[r²SCAN] tetragonal BaAu2BiSb [P4/nmm], (1 0 0) surface plane, film thickness 7.4 Å: near-Fermi-level density of states (DOS, window half-width ≈ 0.2 eV) = 0.389 states/eV per atom
[r²SCAN] cubic ZrIrNiAl [F-43m], (1 1 0) surface plane, film thickness 6.6 Å: near-Fermi-level density of states (DOS, window half-width ≈ 0.2 eV) = 0.541 states/eV per atom
[GGA-PBEsol] rhombohedral NbCo3 [R-3m], (0001) surface plane, film thickness 8.2 Å: near-Fermi-level density of states (DOS, window half-width ≈ 0.2 eV) = 0.920 states/eV per atom, spin polarization ratio near the Fermi energy = -74.34 %, maximum local spin moment = 1.077 μB
[GGA-PBEsol] orthorhombic CaRhZn [Pnma], (0 1 0) surface plane, film thickness 13.1 Å: near-Fermi-level density of states (DOS, window half-width ≈ 0.2 eV) = 0.435 states/eV per atom